Calculated properties

At the a mean-field microkinetic model on rev-vdW-DF2 (worse than guessing on published processes) level, thermal ALD of Ru on Ru(0001) from Ru(tmm)(CO)3, then N2H4 (doses: 10 Pa for 2 s then 100 Pa for 10 s, with 5 s purges, tmm: trimethylenemethane) (remark: this model missed its lab check; the model has no sink for the precursor's carbon, so any that stays limits growth; self-limited growth; the precursor alone deposits more if its residues can form a compound) shows a net Ru growth per cycle at 400 °C of 4.4 atoms/nm².
According to PBEsol ΔSCF on r2SCAN+rVV10 geometries, a Te atom (bonded to 2 C) of gaseous bis(tert-butyl)tellurium (Te(tBu)2) (one molecule in free space) (remark: its lab check passed, but lacked some of these elements) has a core-level Te 3d5/2 binding-energy shift (relative to Te bonded to 2 C in gaseous TeEt2) of -0.56 eV.
According to a collision-limit estimate on ωB97M(2)//PBE0-D3(BJ), the gas-phase reaction ZnCl(dmp) → ZnCl + dmp (dmp: 3-dimethylaminopropyl) (remark: not checked against measurements) has a log₁₀ of the upper-bound high-pressure-limit rate coefficient in s⁻¹ at 200 °C of -20.1, a log₁₀ of the upper-bound high-pressure-limit rate coefficient in s⁻¹ at 300 °C of -13.1 and a log₁₀ of the upper-bound high-pressure-limit rate coefficient in s⁻¹ at 400 °C of -8.3.
At the r2SCAN level, Hf0.5Zr0.5O2:Sn (Pca2₁, Sn on 12.5% of cation sites) (σ = 0, Hf14Zr14Sn4O64 SQS (one configuration), monodomain, direction 1 = longest axis, direction 3 = +P defined from the fluorite structure) (remark: not checked against measurements) shows an elastic constant C11 of 245 GPa, an elastic constant C22 of 379 GPa, an elastic constant C33 of 365 GPa, an elastic constant C23 of 111 GPa, an elastic constant C13 of 45 GPa and an elastic constant C12 of 92 GPa.
At the RPBE level, cobalt at the coincidence-lattice interface between Ru(0001) and the N-terminated (000-1) face of wurtzite-structure AlN (0.76 nm² of interface per solute atom, surface cell ratio 4:3, relative rotation 30°, residual AlN strain 0.5% / 0.5%) (remark: the same calculation in r2SCAN missed its lab check; an idealized interface, with no sites tried inside the AlN) shows a free-surface minus interface segregation energy per solute atom (Rice-Wang, negative = embrittling), with the solute on the Ru fracture surface of 0.03 eV.
At the HSE06-D3(BJ)//r2SCAN+rVV10 level, the etch reaction HfF4(s) + PMe3(g) → HfF4(PMe3)(g) of bulk HfF4 in C2/c (remark: only r2SCAN+rVV10 has a lab check's verdict) shows an energy change of the overall reaction per etched atom of 1.41 eV.
At the B2GP-PLYP-D3(BJ)//ωB97X-D3(BJ) level, gaseous Rh(chd) (name: (1,3-cyclohexadiene)rhodium) (remark: not checked against measurements; spin-contaminated) shows a VEA of 0.28 eV, an adiabatic electron affinity EA_ad of 0.34 eV and a vertical detachment energy (VDE) of the anion of 0.36 eV.
According to HSE06, nitrogen in an interstitial position in 4H-SiC (total magnetization (μB): 1 for q = 0, 0 for q = -1, metastable minimum for q = 0) (remark: such values missed their lab check) has a relaxation energy in charge state 0, from the equilibrium geometry of charge state -1 of 1.09 eV, a Huang–Rhys factor in charge state 0, starting from the geometry of charge state -1 of 23, an effective mode energy in charge state 0, one-dimensional 0/-1 configuration coordinate of 45 meV, a relaxation energy in charge state -1, from the equilibrium geometry of charge state 0 of 1.42 eV, a Huang–Rhys factor in charge state -1, starting from the geometry of charge state 0 of 23 and an effective mode energy in charge state -1, one-dimensional 0/-1 configuration coordinate of 60 meV.
According to r2SCAN+rVV10, the band of the antisymmetric C-H stretch of CH3 bonded to C (6 modes per cell) at the reacting site after the step O-H* + Hf(NEtMe)4 → O-Hf(NEtMe)3* + HNEtMe on amorphous SiO2 slab bearing 4.1 OH per square nanometer of surface (cell area 1.5 nm²) (remark: not checked against measurements; one small patch, and a learned potential made the glass; the product may have lower forms) has an infrared intensity I_⊥ (per cell, field perpendicular to the surface plane) of 43 km/mol.
According to ωB97M-V//ωB97X-D3(BJ), the gas-phase dissociation HtBu-amd⁺ → (CH3)3CNHC(CH2)NC(CH3)3⁺ (rearranged) + H (parent molecule: N,N'-di-tert-butylacetamidine) (remark: not checked against measurements) has a dissociation energy (T = 0 K) of 2.47 eV.
At the r2SCAN level, trigonal LiTi3S6 in P-3m1 (r2SCAN-relaxed structure) (remark: without dispersion, so weakly bound layers or chains may lie too far apart) shows a G/A (ballistic) across (0001) of 0.0428 ×10¹⁵ S/m², a G/A (ballistic) across (10-10) of 0.310 ×10¹⁵ S/m², a G/A (ballistic) across (11-20) of 0.312 ×10¹⁵ S/m² and a G/A (ballistic) across (10-11) of 0.305 ×10¹⁵ S/m².
According to r2SCAN, an O atom (bonded to 1 Ga and 3 Zn; 3.18 Å from the defect) at an O vacancy holding two H (charge +2; as one H on metal and a hydroxyl; the missing O was bonded to 2 Ga and 1 Zn; nearest metals Ga at 1.7 Å, Ga at 2.1 Å, Zn at 2.2 Å, Zn at 3.3 Å and Zn at 3.5 Å) in a-Ga-Zn-O (cation ratio Ga:Zn = 1:1) (remark: not checked against measurements; a learned potential made the glass; without the cell's charged background, about 0.2 eV higher per unit of positive charge; with the core hole its sign may differ) has an initial-state contribution to the O 1s binding energy shift from the average over O atoms in the defect-free film of 0.03 eV and an initial-state O 1s core-level shift (CLS) from the same atom's binding energy in the pristine structure of -0.03 eV.
According to PBEsol on r2SCAN+rVV10 geometries, tetragonal-phase (P4mm) PbTiO3(001) with RuO2-terminated SrRuO3(001) top and bottom contacts shorted together (17 cation planes thick, ending in PbO, cubic perovskite SrRuO3 strained to fit the film, abrupt single-domain model, with Sr in place of all the outermost cations at its top interface) (remark: not checked against measurements; carriers spilled into the film in r2SCAN+rVV10, so barriers and fields reflect a pinned band edge, not the interface; sensitive to spin; a band edge is near the Fermi level in r2SCAN+rVV10, so carriers may spill into the film) has a change in mean electron barrier of both interfaces on polarization reversal (P_up − P_down) of -0.36 eV.
At the PBE0-D3(BJ) level, gaseous P(iBu)3 shows a dipole moment of the molecule, μ of 1.06 D, an ε_HOMO of -6.16 eV, a calculated HOMO-LUMO separation of 5.97 eV, a vibrational zero-point energy of 966.8 kJ mol⁻¹, a S°(298 K) of 556 J/(mol K) and a harmonic frequency of the strongest IR band of 3036 cm^-1.
At the B3LYP-D4/C-PCM level, the second activated complex in the rupture of the Si–N bond of SiH(OH)2–NHSiH3 (a cluster mimicking silicon nitride) by HF2⁻ in aqueous medium (3 further explicit waters, etchant at 1 mol/L, associative path; at this point: 2 H transfers) shows a Si–N distance to the leaving group of 1.828 angstrom and an imaginary-mode frequency ν_i (magnitude) of 852 cm^-1.
At the scalar-relativistic MP2 level, an isolated pair of neutral Ca and Y atoms (lowest electronic state found, head-on collision, by centre-of-mass energy) (remark: not checked against measurements; less sure, as one determinant describes the pair poorly) shows a classical turning point at 1 eV of 2.583 angstrom and a classical turning point at 3 eV of 2.172 angstrom.
At the r2SCAN level, an O atom (bonded to 3 In; 2.69 Å from the defect) at an O vacancy (charge +2; the missing O was bonded to 4 In; nearest metals In at 2.1 Å, In at 2.4 Å, In at 2.5 Å, In at 2.6 Å and Zn at 3.7 Å) in a-InGaZnO (In:Ga:Zn = 5:1:3) (remark: not checked against measurements; a learned potential made the glass; without the cell's charged background, about 0.2 eV higher per unit of positive charge; with the core hole its sign may differ) shows an initial-state contribution to the O 1s binding energy shift from the average over O atoms in the defect-free film of 0.06 eV and an initial-state O 1s core-level shift (CLS) from the same atom's binding energy in the pristine structure of 0.65 eV.
At the transition-state theory on RPBE//r2SCAN+rVV10 level, the reaction N (adatom) + Si (top layer) → N (top layer) + Si (adatom) (an adatom's exchange into the top layer) on adsorbate-free Si(001)-(2×1) strained biaxially by −1.5% in the surface plane (2.29 nm² surface cell) (remark: not checked against measurements) shows a log10 of the rate constant in s⁻¹ at 400 °C of 6.9, a log10 of the rate constant in s⁻¹ at 600 °C of 8.3, a log10 of the rate constant in s⁻¹ at 800 °C of 9.2 and a log10 of the rate constant in s⁻¹ at 1000 °C of 9.8.
At the HSE06 + transition-state theory with r2SCAN prefactors level, missing oxygen atom in amorphous In-Ga-Zn oxide with In, Ga and Zn in the atomic ratio 1:2:1 (171-atom model no. 3) (remark: a learned potential made the glass; not checked against measurements; the highest saddle's energy is only estimated; corrected for the glass's own relaxation) shows a lg(D / cm² s⁻¹) at 100 °C for q = +2 of -22.7, a lg(D / cm² s⁻¹) at 200 °C for q = +2 of -18.3, a lg(D / cm² s⁻¹) at 300 °C for q = +2 of -15.5 and a lg(D / cm² s⁻¹) at 400 °C for q = +2 of -13.5.
At the LAK on r2SCAN geometries level, an O atom (bonded to 2 In and 2 Ga; 2.60 Å from the defect) at interstitial H (charge -1; as H on metal; nearest metals Ga at 1.6 Å, In at 1.8 Å, Ga at 3.3 Å, In at 3.3 Å and In at 3.5 Å) in a-In-Ga-O (cation ratio In:Ga = 1:1) (remark: such values missed their lab check; a learned potential made the glass; usually not the lowest form at this charge; includes a lasting rearrangement of the glass) shows a ¹⁷O C_Q of 1.88 MHz.
At the RPBE//rev-vdW-DF2 level, the reaction CHCHCHCHCH* → CHCHCHCCH* + H* on Si-terminated NbSi2(10-12) (remark: not checked against measurements) shows an energy change of the surface reaction, each species adsorbed on its own of -0.39 eV.
According to r2SCAN+rVV10, the reaction C2H4(g) → C2H4* (addition to dangling bonds; one C atom bonds to each site) at the two atoms of one dimer (bare Si and bare Si) on bare Si(001)-2×1 surface (2.36 nm² surface cell) has a distance between C and Si at the transition state, the shorter of two bonds the reaction forms of 2.07 angstrom, a TS bond distance C-Si, longer of the two bonds formed in the reaction of 2.86 angstrom and a lower bound on the imaginary frequency of the transition state of 142 cm^-1.
At the HSE06 on r2SCAN geometries (VASP) level, Te replacing P at the coherent twin interface with (111) twin plane in cubic InP in F-43m (rotational twin, charge state +1) (remark: not checked against measurements; uncertain by about 0.005 eV from the potential step across the fault) shows a dopant segregation energy at the site closest to the fault plane, taken from the side of the polar fault with the lower dopant energy, negative values meaning segregation is favored of -0.004 eV.
According to LAK on r2SCAN geometries, an O atom (bonded to 3 In; 4.00 Å from the defect) at interstitial H (charge -1; as a hydroxyl; nearest metals Zn at 2.5 Å, Zn at 2.5 Å, In at 2.6 Å, In at 2.9 Å and In at 3.0 Å) in amorphous In-Ga-Zn oxide (In:Ga:Zn = 4:2:3) (remark: such values missed their lab check; a learned potential made the glass; it may ionize in a larger cell; metals trap two of the electrons, and in HSE06 such forms are almost never as stable as charge +1) has a ¹⁷O C_Q of 4.81 MHz.